First-principles data

With RPBE, we obtain for diffusion of the pair of substitutional Cl and a vacancy on Cu sites along the (112)[1-10] symmetric tilt grain boundary in θ-CuAl2 (remark: not checked against measurements; the defect's lowest form includes an antisite, and might come apart) a segregation energy from the same defect in bulk CuAl2 (negative if bound) of -1.21 eV.